Bi2Zn2Ba (space group I4/mmm), neutral Ba self-interstitial, calculated in a cell of 25 atoms
functional: r2SCAN
average DOS within approximately ±0.4 eV of the Fermi level: 0.319 states/eV per atom

AuFe2Hf5 (space group I4/mcm)
functional: r2SCAN+rVV10
average DOS within approximately ±0.4 eV of the Fermi level: 0.796 states/eV per atom